Simulation summary

NiS (P3̄m1)
functional: PBE
DOS within ~0.4 eV of EF: 0.749 states/eV per atom

YAlO3 (Imma)
functional: WC
remark: doubtful: it includes the strain energy of another functional's geometry
ΔEf: -3.40 eV/atom
measured: YAlO3 (perovskite, Pnma): formation enthalpy -1813.4 kJ/mol, or -3.7589 eV/atom (298 K)

InGaZnO₄ (R3m), (112̄0) surface plane, thickness t = 8.4 Å
functional: PBE
mean nearest-neighbour distance: 1.968 Å
vertical distance between the film's topmost and bottommost nuclei: 6.913 Å
shortest interatomic distance: 1.870 Å

Sr₂HfSnO₆ (I4/m), gallium on the tin site (Ga_{Sn}), site fraction 1/4
functional: PBE
remark: doubtful: the moment doesn't fit the electron count, so bands are partly filled on this k-mesh
total spin moment ms of the cell: 0.539 μ_B
largest atomic spin magnetic moment: 0.047 μ_B